| Formula | Symmetry | System | Functional | Remark | Substitution energy E_sub [eV] |
|---|---|---|---|---|---|
| monoclinic Al₇PAs₆ | Cm | Si_P center, 1 in every 5 substituted | PET-OMat-S (machine-learned potential) | - | 1.95 |
| orthorhombic Ir₅Rh | Amm2 | Pd_Rh center, 1 in every 6 substituted | DFT-HSE06 | - | 0.50 |
| ThSi2-type YSi2 | I41/amd | La substituting for Y, 1 in 10 | DFT-PBEsol | - | -0.22 |
| cubic TiNb₃CN₃ | Pm-3m | P_C center, 1 in every 4 substituted | OFR2 | doubtful: it includes the strain energy of another functional's geometry | 2.22 |
| Ga2AlN2P | P63mc | C substituting for P, 1 in 6 | DFT-r2SCAN | - | 0.23 |
| BaSrAgSb | F-43m | Bi substituting for Sb, 1 in 8 | DFT-r2SCAN | - | 0.30 |
| tetragonal Fe₅B₂Si | I4/mcm | Ag_Si center, 1 in every 4 substituted | DFT-HSE06 | doubtful: it includes the strain energy of another functional's geometry | 3.02 |
| tetragonal Mg₄Pd₃In | P4/mmm | Sn_Mg center, 1 in every 16 substituted | DFT-HSE06 | - | 0.27 |
| tetragonal ZrTiPd₂Cu₂Al₂ | P-4m2 | vanadium at the titanium position, 1 in every 4 substituted | DFT-PBEsol | - | 1.13 |
| TiPt4Pd3Si8 | Pm | Co substituting for Pt (site 3 of 4), 1 in 8 | DFT-r2SCAN | - | 0.81 |
| monoclinic W₂MoAl₈ | C2/m | Hg_Al center (next to 7 Al and 5 W), 1 in every 24 substituted | DFT (LDA) | doubtful: it includes the strain energy of another functional's geometry | 1.28 |
| θ-tantalum nitride | P-6m2 | Lu_Ta center, 1 in every 18 substituted | MACE-MPA-0 (machine-learned potential) | - | -0.28 |
| Bi4Ta2O11 | P-1 | Hf substituting for Ta (site 1 of 2), 1 in 4 | DFT-HSE06 | doubtful: two programs disagree under PBEsol | 0.67 |
| hexagonal WAl₅ | P6₃22 | Au_Al center (site 1 of 3), 1 in every 30 substituted | PET-OMat-S (machine-learned potential) | - | 0.78 |
| orthorhombic In₃Ga₄P₆As | Imm2 | Se_P center (site 3 of 6), 1 in every 12 substituted | r2SCAN+rVV10 | - | 0.71 |
| rhombohedral HfPd₄Al₃ | R-3m | Ta_Hf center, 1 in every 4 substituted | r2SCAN+rVV10 | - | 1.43 |
| cubic MgAg₂Zn | Fm-3m | Ga_Mg center, 1 in every 8 substituted | SOGGA | doubtful: it includes the strain energy of another functional's geometry | 0.39 |
| VPt₃S₄Se₄ | - | In_Pt center (next to 3 S and 3 Se) in a sheet, 1 in every 9 substituted | DFT-r2SCAN | - | 0.01 |
| Ti6CSb | R-3 | Pb substituting for Sb, 1 in 4 | SevenNet-0 (machine-learned potential) | - | 1.18 |
| Hf5Ge3 | P63/mcm | In substituting for Hf (8-fold site), 1 in 20 | DFT-r2SCAN | - | 2.24 |
| orthorhombic ScInN₂ | Pmc2₁ | Sn_Sc center, 1 in every 8 substituted | DFT-PBEsol | - | 4.04 |
| rhombohedral CaYSe₂ | R-3m | Cl_Se center, 1 in every 14 substituted | DFT-PBEsol | - | 0.88 |
| monoclinic NbW₃S₇Se | Cm | Sb_S center (site 4 of 7), 1 in every 14 substituted | rev-vdW-DF2 | doubtful: it includes the strain energy of another functional's geometry | 2.72 |
| Ti2Co3Ge | P63/mmc | Al substituting for Ge, 1 in 6 | DFT-HSE06 | doubtful: it includes the strain energy of another functional's geometry | 0.39 |
| FeCo2 | P-3m1 | Cu substituting for Fe, 1 in 12 | DFT-HSE06 | doubtful: the run may have ended in a false, metastable or unconverged electronic or spin state | 0.94 |
| monoclinic BiIn₃Se₆ | P2₁/m | Pb_In center (site 2 of 3), 1 in every 12 substituted | BEEF-vdW | doubtful: it includes the strain energy of another functional's geometry | 0.70 |
| monoclinic NbWS₄ | Cm | Ta_Nb center (site 1 of 2), 1 in every 6 substituted | r2SCAN+D3(BJ) | - | -0.01 |
| hexagonal Zr₅Ga₃O | P6₃/mcm | Pb_Zr center (17-fold site), 1 in every 20 substituted | DFT-PBEsol | - | 2.20 |
| hexagonal Zr₃TiWSi₃ | P-6c2 | Sc_Ti center, 1 in every 4 substituted | DFT-r2SCAN | - | 0.42 |
| powellite (calcium molybdate) | - | Pd_Ca center, 1 in every 4 substituted | DFT-HSE06 | - | 7.93 |
| orthorhombic In₃GaP₃As | Amm2 | Ti_Ga center, 1 in every 4 substituted | r2SCAN+D3(BJ)-ATM | - | 0.13 |
| trigonal Sn₂AsTe | P-3m1 | P_Te center (site 2 of 2), 1 in every 9 substituted | DFT-r2SCAN | - | 0.72 |